{"formula": "amorphous Ga2O3", "case": "Ga atom (bonded to 5 O at 1.87 to 1.97 Å), defect-free, quenched sample 7", "xc": "HSE06 on r²SCAN geometries", "remark": "such values missed their lab check; a learned potential made the glass; the sign means little, as η is near 1", "quadrupole coupling C_Q of ⁷¹Ga [MHz]": 13.1}
{"formula": "amorphous In-Ga-Zn oxide (In:Ga:Zn = 1:3:2)", "case": "Ga atom (bonded to 4 O; 3.56 Å from the defect) at an O vacancy with one H 2.1 Å away (charge -1; as H on metal; the missing O was bonded to 1 In, 1 Ga and 1 Zn; the metals nearest to the vacant site are Zn at 1.5 Å, Ga at 1.6 Å, In at 2.4 Å, Ga at 3.1 Å and Zn at 3.3 Å)", "xc": "LAK on r²SCAN geometries", "remark": "such values missed their lab check; a learned potential made the glass; the structure isn't a minimum in HSE06; metals trap two of the electrons, and in HSE06 such forms are almost never as stable as charge +1", "quadrupole coupling C_Q of ⁷¹Ga [MHz]": -8.2}